Formula & System & Method & Remark & Result \\
\hline
free-standing brookite TiO2(100) slab with 6 cation layers & HCl adsorbed on both surfaces at 1 per 28 Å² each, indexed to lattice parameters 9.2, 5.4 and 5.1 Å & one-shot HSE06 on r2SCAN+rVV10 orbitals and geometries & not checked against measurements; sensitive to the arrangement of H; one-shot gaps come out too wide in this compound; the k-mesh can miss a band edge & electron affinity (from the bulk band edge, mean of both faces) 4.94 eV \\
amorphous InGaZnO4 with 6.9 OH per nm² & intact adsorbed TaCl5, coverage 0.86 per nm² & r2SCAN on r2SCAN+rVV10 geometries & one small patch, and a learned potential made the glass; the surface is metastable, as it has a lower form; at best metastable, as a reacted form is lower; a bond of the surface opens & shift of the vacuum level by the adsorbate (relative to the adsorbate-free surface) 1.29 eV \\
gaseous ZrCpBr2⁻ & triplet, anion of: dibromo(cyclopentadienyl)zirconium & PBE0-D3(BJ)//ωB97X-D3(BJ) & the singlet is spin-contaminated, so the true gap may differ much; a ground state's spin is unsure & electronic energy of the singlet relative to the triplet 0.19 eV \\
In-Ga-Zn oxide (amorphous, 1:3:6 metal atomic ratio) & O atom (neighbours Zn at 1.89 Å (which has 4 O), Zn at 1.96 Å (4 O), In at 2.05 Å (6 O)), defect-free, melt-quenched sample 4 & r²SCAN & not checked against measurements; a learned potential made the glass & initial-state O 1s binding-energy shift (relative to its element's mean in the defect-free film) -0.44 eV \\